{"compound": "V12NbIrTi4Sr6O48", "space_group": "P-1", "method": "r²SCAN", "ΔE_f [eV/atom]": -2.86}
{"compound": "NdAgCl4", "space_group": "P4/nbm", "method": "r2SCAN+rVV10", "density ρ [g cm⁻³]": 4.36, "energy relative to the most stable decomposition products [meV/atom]": 48}
{"compound": "Na2ReO4", "space_group": "I4/mmm", "system": "(001) surface", "method": "r²SCAN", "ionization energy [eV]": 2.82}
{"compound": "L21 AlTaFe2", "system": "V_Fe⁰, Fe-rich", "method": "r²SCAN", "formation energy [eV]": 1.92}
{"compound": "Sn13Au4Pd11IrSb3", "space_group": "P3m1", "method": "LDA", "incompressibility [GPa]": 127}
{"compound": "K6Mo2O9", "space_group": "P-3m1", "method": "r²SCAN", "ΔE_f [eV/atom]": -2.09}
{"compound": "CuYOBr2", "space_group": "Cmme", "method": "r²SCAN", "theoretical minimum direct band gap [eV]": 2.66}
{"compound": "ZnTa2TiC2", "space_group": "P63/mmc", "method": "r²SCAN", "modulus of rigidity [GPa]": 125, "Young modulus [GPa]": 309}
{"compound": "W2Pt5Cu2", "space_group": "I4/mmm", "method": "r²SCAN", "atomic volume [Å3/atom]": 14.5}
{"compound": "NbCs3Se4", "space_group": "Pnma", "method": "HSE06", "magnetization M [μB/atom]": 0.00}
{"compound": "Al32Co15Hf12", "space_group": "P4/mmm", "method": "r²SCAN", "largest local moment [μ_B]": 0.65, "J_s [T]": 0.08, "magnitude of the spin polarisation P at the Fermi energy [%]": 33}
{"compound": "MoO3", "space_group": "R3c", "measured": "MoO3 (Pnma): density 4.7 g/cm³ (given as relative density)", "method": "r2SCAN+U", "density ρ [g cm⁻³]": 4.45, "energy relative to the most stable decomposition products [meV/atom]": 14}